Simulation summary

[r2SCAN] MoIr₂Zn in No. 123: magnitude of the Ir quadrupole coupling constant = 308 MHz, highest NQR transition frequency for Ir = 154 MHz
[r2SCAN+SOC] MnTiSnO₆ in No. 102: local orbital moment on Mn for spin quantisation along the c axis = -0.015 μB, orbital moment per Mn atom (M ∥ a) = -0.016 μB
[r2SCAN] TlCu₂O₂ in No. 74, 300 K: a-axis lattice thermal conductivity of a single 100 nm grain = 4.0 W m-1 K-1, intragrain lattice thermal conductivity along b for a grain size of 100 nm = 1.6 W m-1 K-1, κL ∥ c (within one 100 nm grain) = 1.9 W m-1 K-1
[r2SCAN+rVV10] Hg₂Tl₆Se₂S in No. 12: zz component of the Hg electric-field-gradient tensor in its principal axis system = 7.07 ×10²¹ V/m², η of the EFG at Hg = 0.13, magnitude of the Hg quadrupole coupling constant = 66.1 MHz, highest NQR transition frequency for Hg = 33.2 MHz
[r2SCAN] Bi₂MgSnO₆ in No. 146: 298 K rms displacement ⟨u_c²⟩^(1/2) of bismuth atoms = 0.074 Å, r.m.s. amplitude of thermal vibration of Bi transverse to the c-axis at T = 298 K = 0.086 Å, 298 K rms displacement ⟨u_c²⟩^(1/2) of magnesium atoms = 0.080 Å, r.m.s. amplitude of thermal vibration of Mg transverse to the c-axis at T = 298 K = 0.079 Å, 298 K rms displacement ⟨u_c²⟩^(1/2) of tin atoms = 0.067 Å, r.m.s. amplitude of thermal vibration of Sn transverse to the c-axis at T = 298 K = 0.066 Å
[r2SCAN+rVV10] Ba₄RhPt in No. 15: bare plasma frequency ωpl = 1.89 eV, root-mean-square Fermi velocity = 3.42 ×10⁵ m/s, ρ0λ product = 51.2 ×10⁻¹⁶ Ω m², ħω_p,min = 1.59 eV, Drude plasma energy (maximum over directions) = 2.10 eV, resistivity × MFP along the best axis = 42.8 ×10⁻¹⁶ Ω m²
[r2SCAN+rVV10] I-42d ZnSnSb2(101) on I-42d AgAlTe2(101), fit 2: interfacial dipole shift = -0.58 eV
[r2SCAN] wurtz-stannite Li₂CdGeO₄: ∂Pa/∂T at constant strain at 300 K = 2.5 MPa/K, thermal pressure coefficient along the b axis at 300 K = 2.2 MPa/K, c-axis thermal pressure coefficient at 300 K = 2.1 MPa/K
[r2SCAN+SOC] V₂Ni₉Cu in No. 123: magnetocrystalline anisotropy energy per unit volume = -0.096 MJ/m³, magnetic anisotropy energy (MAE) = -0.077 meV per magnetic atom
[r2SCAN+rVV10 shifted to the HSE06 gap] C13H14N2O3 in P-1: νd = 9.2
[r2SCAN+rVV10] I-42d MgGeAs2(101) on I-42d MgGeP2(101), fit 2 (remark: this method missed its lab check): band offset CBM(film) − CBM(substrate) = 0.00 eV
[r2SCAN] NbP4O12 in C2/c, at 600 K: median heat-carrier MFP = 8.0 nm, v_median of heat-carrying phonons = 3.1 km/s, median relaxation time τ of the heat carriers = 2.1 ps
[r2SCAN+SOC] Hf₃TaFe₈ in No. 160: local orbital moment on Ta for spin quantisation along the c axis = -0.024 μB, orbital moment per Ta atom (M ∥ a) = -0.023 μB
[r2SCAN with HSE06 band edges] Sr₃Ta₆Si₄O₂₆ in No. 189, substitutional Fe impurity at the Ta site (remark: further charges may be stable): classical electron capture barrier for charge state -1 = 0.32 eV
[r2SCAN] Sr₅Zn₂Bi in No. 140: electron population outside the atomic regions per formula unit = 0.13
[r2SCAN+rVV10] CsOsOBr₄ in No. 12: zz component of the Os electric-field-gradient tensor in its principal axis system = -37.7 ×10²¹ V/m², η of the EFG at Os = 0.31
[HSE06] Cs₂DyPu₂S₆ in No. 12 (remark: 4f levels left out): calculated lowest direct bandgap = 0.48 eV
[r2SCAN+U] HgNi₂TeO₆ in No. 146: zz component of the Hg electric-field-gradient tensor in its principal axis system = 34.1 ×10²¹ V/m², η of the EFG at Hg = 0.00, magnitude of the Hg quadrupole coupling constant = 319 MHz, highest NQR transition frequency for Hg = 159 MHz
[r2SCAN+SOC] Bi₂TeS₂ in No. 160, free holes (remark: The undoped crystal's own electrons and holes change the coefficient by 10 μV/K or more up to 10¹⁸ per cm³ at 300 K, up to 10¹⁹ at 600 K and up to 10²⁰ at 900 K, and the second set's often at heavier doping and lower temperature too. Those values, of which some even have their sign reversed, hang on the gap, and on giving electrons and holes the same relaxation time. r2SCAN usually makes a gap too narrow. HSE06 gives these bands a gap of 0.31 eV): thermopower at 600 K for a doping level of 1e+18 cm⁻³ = -34 μV/K
[r2SCAN] Li₄MnFeO₆ in No. 5: Néel point = 121 K, TMF = 240 K, Weiss temperature θW = -78 K, magnon bandwidth W = 50 meV, maximum spin wave speed c_max = 9.4 km/s
[r2SCAN] La₂Ag₃Au₄ in No. 69: magnitude of the Au quadrupole coupling constant = 182 MHz, highest NQR transition frequency for Au = 100 MHz
[r2SCAN] CaYMg₂Au₄ in No. 123: zz component of the Au electric-field-gradient tensor in its principal axis system = -2.01 ×10²¹ V/m², η of the EFG at Au = 0.84, magnitude of the Au quadrupole coupling constant = 26.6 MHz, highest NQR transition frequency for Au = 14.8 MHz
[r2SCAN] Hf₅BN₄ in No. 87: first (lowest) plasmon energy = 19.10 eV
[r2SCAN+U+rVV10] Ag₃MnBr₂Cl₆ in No. 2: minimum manganese–chlorine bond distance d_min = 2.28 Å, minimum silver–chlorine bond distance d_min = 2.48 Å, minimum silver–bromine bond distance d_min = 2.62 Å
[r2SCAN+rVV10] Y₃AlS in No. 62: (ρλ)_max (worst transport axis) = 162 ×10⁻¹⁶ Ω m²
[r2SCAN] La₂Pd₃PtAl₄ in No. 115: zz component of the Pt electric-field-gradient tensor in its principal axis system = 7.19 ×10²¹ V/m², η of the EFG at Pt = 0.00
[HSE06] tetragonal barium titanium oxide, substitutional Ru impurity at the Ti site (remark: By its imaginary polar vibration the perfect crystal would distort at 0 K, and these numbers are for the undistorted form): donor level (+1/0) above Ev = 1.62 eV, donor level (+1/0) below Ec = 1.73 eV, acceptor level (0/−1) above Ev = 2.12 eV, acceptor level (0/−1) below Ec = 1.23 eV, double acceptor level (−1/−2) above Ev = 2.38 eV, double acceptor level (−1/−2) below Ec = 0.97 eV
[r2SCAN] WNi2RhPt in P21/m: η of the EFG at W = 0.43, η of the EFG at Rh = 0.21, zz component of the Pt electric-field-gradient tensor in its principal axis system = -5.62 ×10²¹ V/m², η of the EFG at Pt = 0.60
[r2SCAN] Y₃RhN in No. 63: zz component of the Rh electric-field-gradient tensor in its principal axis system = -1.77 ×10²¹ V/m², η of the EFG at Rh = 0.24, zz component of the N electric-field-gradient tensor in its principal axis system = 0.73 ×10²¹ V/m², η of the EFG at N = 0.23, magnitude of the N quadrupole coupling constant = 0.360 MHz, highest NQR transition frequency for N = 0.290 MHz
[r2SCAN+SOC] Mg₂MnCr₃S₈ in No. 166: magnetocrystalline anisotropy energy per unit volume = 0.0067 MJ/m³, magnetic anisotropy energy (MAE) = 0.0028 meV per magnetic atom, μ₀H_a = 0.030 T, magnetic hardness parameter = 0.16, upper bound on (BH)_max = 13 kJ/m³
[r2SCAN] CeAmIn₆ in No. 123: Am 5f electron count per atom (filled states) = 6.7, centre of gravity of the occupied Am 5f states with respect to the Fermi energy = -0.81 eV, In 5s electron count per atom (filled states) = 1.1, centre of gravity of the occupied In 5s states with respect to the Fermi energy = -5.23 eV, In 5p electron count per atom (filled states) = 1.8, centre of gravity of the occupied In 5p states with respect to the Fermi energy = -2.65 eV
[r2SCAN] Ca₂Ir₂Sn in No. 71: magnitude of the Ir quadrupole coupling constant = 408 MHz, highest NQR transition frequency for Ir = 204 MHz